Calculated properties

[PBEsol] delafossite ScCuO2 in R-3m, As_{O}, 3.85% As: total spin moment ms of the cell = 1 μ_B, highest spin moment of any atom = 0.149 μ_B
[HSE06] Sr5Au2Sn5 in C2/m: N(E) within ~0.4 eV of EF = 0.424 states/eV per atom
[r2SCAN+D3(BJ)-ATM] (1 0 0)-oriented Ag2CuInS4 surface in I-4, 14.0 Å film (remark: doubtful: it includes the strain energy of another functional's geometry): γ_surf = 0.56 J/m2
[rev-vdW-DF2] ordered Ba0.5Sr0.5Bi2O4 in Cm: mean atomic volume = 18.8 Å3/atom
[HSE06] SnSi2Ge3 in P21, neutral Sn-on-Ge antisite (next to 1 Si and 3 Sn), 24-atom cell, from the pure elements (remark: doubtful: it includes the strain energy of another functional's geometry): E_f = 0.60 eV
[PBEsol] Sc2Ir5B2Si in P4/mbm, v_{Sc}[0], 40-atom cell: N(E) within ~0.4 eV of EF = 0.298 states/eV per atom
[PBEsol] WTiO4 in I-4m2, N_{O} (next to 2 Ti and 1 W), 25% N: N(E) within ~0.4 eV of EF = 0.384 states/eV per atom
[MS0] (1 1 0)-oriented Au8Sb surface in I4/mmm, 12.6 Å film: WF = 5.07 eV